* dimerized Si(100)-(2×1) with one terminal Si-H bond per dimer atom, etch step (*Si)2(*SiH)SiF + HF(g) → (*Si)(*SiH)SiF2 + *SiH (HF breaking the Si-Si back bond; doped with As; As in place of a subsurface Si, two bonds from the site), periodic slab with a lateral area of 1.18 nm²: r²SCAN+rVV10 (remark: this method missed its lab check on barriers; a lower path may exist; a state is metallic, and so sensitive to the k-mesh; for very heavy doping, and the dopant's effect is uncertain by about 0.1 eV) reaction barrier measured from the adsorbed initial state 1.59 eV, ΔETS vs. isolated reactants 1.20 eV, reverse barrier height 1.96 eV